Calculated properties

* Si-N bond breaking in silicon nitride (modeled by the cluster Si(NH2)F2-N(SiH3)2) by an aqueous etchant of HF plus HCl, 3 more waters included explicitly, 1 mol dm⁻³ etchant with its components already associated, proceeds associatively: r2SCAN-D4/SMD//B3LYP-D4 (remark: this method missed its lab check; a structure keeps a stray imaginary mode; probably overstates the barrier, as another protonated group would leave first; ωB97M-V's Si-N barriers are far below those from measured etch rates) largest free energy barrier at 25 °C measured from the reactants or any preceding minimum 31.0 kJ/mol, log10 of the pseudo-first-order Eyring rate constant per bond in s⁻¹ at 25 °C and 1 mol/L preassociated etchant 7.4
* a-In-Zn-O (cation ratio In:Zn = 2:1), In atom (bonded to 5 O at 2.04 to 2.18 Å), defect-free, melt-quenched sample 4: LAK on r2SCAN geometries (remark: such values missed their lab check, which had only other elements; a learned potential made the glass) C_Q(¹¹⁵In) 279 MHz
* gallium-doped tetragonal Hf0.5Zr0.5O2 (space group P42/nmc) with Ga on 12.5% of its cation sites and compensating vacancies on 3.12% of its O sites, on a (001) polar-phase template at -2% epitaxial strain, in its own energetically favored orientation, one Hf14Zr14Ga4O62 quasirandom configuration: r2SCAN+rVV10 (remark: this method missed its lab check; the tetragonal cell is distorted, and is tetragonal only on average) film energy relative to the polar orthorhombic phase (Pca2_1) film -43.6 meV per formula unit
* a-In-Ga-O (cation ratio In:Ga = 1:2), O atom (neighbours Ga at 1.86 Å (which has 4 O), Ga at 1.88 Å (4 O), Ga at 1.96 Å (5 O); 2.95 Å from the defect) at an O vacancy holding one H (charge -1; as H on metal; the missing O was bonded to 3 Ga; nearest metals Ga at 1.9 Å, Ga at 2.1 Å, Ga at 2.4 Å, Ga at 2.7 Å and Ga at 3.4 Å): r2SCAN ΔSCF (remark: not checked against measurements; a learned potential made the glass; it may ionize in a larger cell; metals trap two of the electrons, and in HSE06 such forms are almost never as stable as charge +1; without the cell's charged background, about 0.2 eV higher per unit of positive charge) O 1s core-level shift (CLS) from the mean O binding energy in the pristine film 0.67 eV
* aqueous Si(OH)3-Ge(GeH3)3 + HF reaction (Si–Ge cleavage, SiGe cluster model), 3 additional explicit water molecules, 1 M etchant, associative mechanism: ωB97M-V/C-PCM//B3LYP-D4 (remark: this method missed its lab check) relative Gibbs energy of the pre-reactive complex (25 °C, separated reactants as zero) 20.8 kJ/mol, Gibbs activation energy ΔG‡ of TS1 measured from the separate reactants (2 H transfers with formation of the Si-F bond, 25 °C) 64.6 kJ/mol, free-energy difference at 25 °C (first intermediate, an adduct, minus separated reactants) 50.1 kJ/mol, ΔG of TS2 vs. separated reactants (Si–Ge cleavage, 25 °C) 51.6 kJ/mol, G_rel of intermediate 2 after bond scission and attachment of a new group to the center (25 °C, reference: separated reactants) 34.2 kJ/mol, free energy of the third activated complex (H transfer) relative to the sum of the individual reactant free energies at 25 °C 27.6 kJ/mol
* ordered Ga0.875Al0.125As in F-43m, cubic, interstitial Pt (Pt_{i}), atomically ordered alloy: r2SCAN with HSE06 band edges (remark: a lower state may be missing; spin-orbit coupling matters here, and is left out; less sure for a partly filled d or f shell) (+/0) CTL above the VBM 0.16 eV, (+/0) CTL below the CBM 1.33 eV
* reaction Ir(C2H4)2(Cp)* + H* → Ir(C2H4)2* + CpH* on Si-terminated IrSi(011) (axes b < a < c): r2SCAN+rVV10//rev-vdW-DF2 (remark: the same calculation in rev-vdW-DF2 missed its lab check; the path may rise further; the barrier may be far too high, as the path may not begin at the reactant's lowest pose; only an estimate, as no saddle converged) activation energy relative to the separately adsorbed reactants 1.95 eV
* NbAl3 in I4/mmm, tetragonal, K diffusion via vacancies, at an Al lattice site with a paired Al vacancy, rich limits bounded by the pure elements or by spontaneously forming vacancies, no competing compounds included: r2SCAN (remark: this method missed its lab check; an upper bound; diffusion in real samples may be far faster) diffusion activation energy at the equilibrium vacancy concentration under Nb-rich conditions 3.22 eV, diffusion activation energy at the equilibrium vacancy concentration under Al-rich conditions 3.86 eV
* gas-phase exchange Ru(CH2CHCH2)2(cod) + AlCl3 = Ru(CH2CHCH2)(cod)Cl + Al(CH2CHCH2)Cl2, cod: 1,5-cyclooctadiene: ωB97M-V//ωB97X-D3(BJ) (remark: not checked against measurements) TS enthalpy at 298 K relative to separated reactants (singlet pathway, step 1 of 2) 10.3 kJ/mol
* clean GaAs(110) surface, etch step *AsH + HF(g) → F (on 1 Ga) + *AsH-H (HF splitting its H-F bond; once the site has reacted with 1 HF), A_cell = 1.35 nm²: RPBE//r2SCAN+rVV10 (remark: not checked against measurements; other bonds change too) ΔE_min of the same dissociation, separated reactants → lowest product found, any bonding -0.08 eV
* H-capped 4H-SiC(11-20), reaction CH4(g) + H* → CH3* + H2(g) (exchange with a surface group; the two bonds swap partners) at a surface Si atom, A_cell = 1.07 nm²: transition-state theory on HSE06-D3(BJ)//r2SCAN+rVV10 with a CCSD(T) cluster correction (remark: not checked against measurements) log_10 r for barrier crossing from the gas phase (r in s⁻¹ per unoccupied site, p = 1 Torr, T = 1100 °C) -9.1, log_10 r for barrier crossing from the gas phase (r in s⁻¹ per unoccupied site, p = 1 Torr, T = 1350 °C) -7.0, log_10 r for barrier crossing from the gas phase (r in s⁻¹ per unoccupied site, p = 1 Torr, T = 1600 °C) -5.4
* a-Ga-Zn-O (cation ratio Ga:Zn = 2:1), O atom (bonded to 2 Ga and 1 Zn; 3.77 Å from the defect) at an O vacancy holding one H (charge -1; as H on metal; the missing O was bonded to 2 Ga and 1 Zn; nearest metals Ga at 1.6 Å, Zn at 1.8 Å, Ga at 3.1 Å, Zn at 3.4 Å and Ga at 3.5 Å): LAK on r2SCAN geometries (remark: such values missed their lab check; a learned potential made the glass; metals trap two of the electrons) ¹⁷O quadrupole coupling constant (C_Q) 4.87 MHz
* gaseous RhFCl, name: chlorofluororhodium: binary-encounter-Bethe (BEB) theory on Hartree-Fock orbitals with an ωB97M-V threshold (remark: not checked against measurements) total electron-impact ionization cross section Q_ion(12 eV) 0.0744 Å², total electron-impact ionization cross section Q_ion(15 eV) 0.884 Å²
* third intermediate in the aqueous cleavage of the Si-N bond of Si(OSiH3)2(NH2)-NHSiH3 (a cluster model of silicon oxynitride) by HF with HCl, 3 further explicit waters, etchant at 1 mol/L, its parts already together, associative path; at this point: adduct: ωB97M-V/SMD//B3LYP-D4 bond order (Wiberg) of the Si–N linkage to the departing fragment 0.46, q_IAO(central Si) 1.83 e, IAO atomic charge on the departing N atom -0.92 e, Si-F Wiberg bond order (new bond) 0.50
* bare (10-10) β-Si3N4, C atom (in C2H5Zn; bonded to 3 H and C) of reacted ZnEt2 (split into C2H5Zn (on N) and C2H5 (on Si)), adsorption density 0.76 nm⁻²: r2SCAN on r2SCAN+rVV10 geometries (remark: other products may be lower) net Bader charge of the carbon atom in the ground state 0.06 e, net Bader charge of the core-ionized carbon atom, core-hole charge included -1.08 e, gain in QTAIM electron population of the adsorbate due to the core hole (exaggerates the charge transfer) 0.13
* a-InGaZnO (In:Ga:Zn = 2:2:1), O atom (of a hydroxyl; neighbours Zn at 1.99 Å (which has 4 O), In at 2.15 Å (6 O); H at 0.986 Å; 0.99 Å from the defect) at interstitial H (charge +1; as a hydroxyl; nearest metals Zn at 2.3 Å, Zn at 2.5 Å, In at 2.7 Å, Ga at 2.9 Å and Ga at 3.0 Å): r2SCAN with half a core hole (remark: such values missed their lab check; a learned potential made the glass; includes a lasting rearrangement of the glass) chemical shift of the O K absorption edge onset vs. the same atom with the defect absent 1.39 eV, O K-edge absorption centroid shift relative to the same atom without the defect 1.49 eV
* O vacancy next to 2 substitutional N on 2 neighboring O sites, near the interface of amorphous Al2O3 on amorphous InGaZnO4, 0.7 Å deep in a-InGaZnO4, measured from interface 2: HSE06 (remark: one site in one model; a metastable level; the glass itself may hold the carrier; involves a charge at which two N have bonded as N2 or its anion; the defect moves or rebonds away from this site; includes a wider rearrangement of the stack; this method missed its lab check) Fermi level above the amorphous InGaZnO4 VBM at which charge states +2 and +1 have equal formation energy 1.77 eV
* ordered In0.25Al0.75P in P-43m, cubic, C dopant on a P site (C_{P}), chemically ordered alloy, elemental reservoirs (Δμ_i = 0 for all species): HSE06 (remark: not checked against measurements) formation energy with the Fermi level at midgap 2.48 eV, lowest-formation-energy charge state at midgap -1 e, defect formation energy at the valence band maximum (q = -1) 3.68 eV
* a-HfSiO4, reaction Hf-O + CH3OH → Hf-OCH3 + H-O of one molecule with one Hf-O bond, mean value for 3 representative bonds: r2SCAN on r2SCAN+rVV10 geometries (remark: the same calculation in r2SCAN+rVV10 missed its lab check on reaction energies; a learned potential made the glass; the search is unsure in glasses with a metal; at some sites the attacked bond doesn't fully break) overall reaction energy from the free gas molecule and guest-free glass to the product (negative if downhill) 1.12 eV
* a-Ga-Zn-O (cation ratio Ga:Zn = 1:5), O atom (neighbours Zn at 1.89 Å (which has 2 O), Zn at 2.00 Å (4 O), Zn at 2.02 Å (4 O), Zn at 2.04 Å (4 O); 3.28 Å from the defect) at an O vacancy holding one H (charge 0; as H on metal; the missing O was bonded to 4 Zn; nearest metals Zn at 1.9 Å, Zn at 2.0 Å, Zn at 2.1 Å, Zn at 2.4 Å and Zn at 3.6 Å): r2SCAN (remark: a learned potential made the glass; this form is never the stable one in HSE06) s contribution to the local spin moment in the PAW sphere 0.004 electrons, on-site p spin magnetisation within the PAW radius 0.045 electrons
* splitting of chemisorbed CH3CHC into adsorbed CH2CHC and a hydrogen adatom on Si-terminated Mo5Si3(110): rev-vdW-DF2 (remark: this method missed its lab check) energy barrier for the surface reaction from the adsorbed initial state 1.15 eV
* InP in F-43m, cubic, As_P at the P core of the 90° Shockley partial dislocation, Burgers vector 1/6⟨112⟩, line along ⟨110⟩, glide plane (111), core structure: glide set, with the double-period reconstruction, one defect per 16.7 Å of line: r2SCAN (remark: this method missed its lab check in Si) defect–dislocation binding energy for q = 0, positive for attraction 0.10 eV
* SnS2 in P-3m1, trigonal, 1T, (0001)[-1100] shear deformation, relaxed-stress conditions for all other components: rev-vdW-DF2 (remark: the indices depend on the axes' setting, which may be turned 180° about c from the usual one) Cauchy shear stress at 14% shear strain 0.97 GPa, Cauchy shear stress at 17.5% shear strain 0.83 GPa
* clean buckled-dimer Ge(100)-p(2×2), reaction H2O → OH* + H* (dissociative adsorption), in-plane supercell area 1.28 nm²: r2SCAN+rVV10 R(H-Ge) in the transition-state geometry, new bond 1.75 Å, R(O-Ge) in the transition-state geometry, new bond 1.95 Å, TS bond length of the H–O bond that is cleaved 1.43 Å, lower bound on the size of the imaginary frequency along the reaction coordinate at the TS 1146 cm-1